Computed values

We ran RPBE//rev-vdW-DF2 on Ta(CH$_{3}$)$_{3}$Cl$_{2}$* → Ta(CH$_{3}$)$_{3}$Cl* + Cl* over Al-terminated Al$_{3}$Ta(110) in the presence of 3.6 CH$_{3}$CH(CH$_{2}$)CH$_{3}$ per nm² (1.4 nm² cell) (remark: the barrier may be too high, as the path starts above the reactants' lowest state; the saddle has no imaginary mode on a rigid slab; the layer rearranges into a higher form than its reference, and a lower one may exist) and found that its apparent activation energy relative to the gas-phase reactant is 2.08 eV.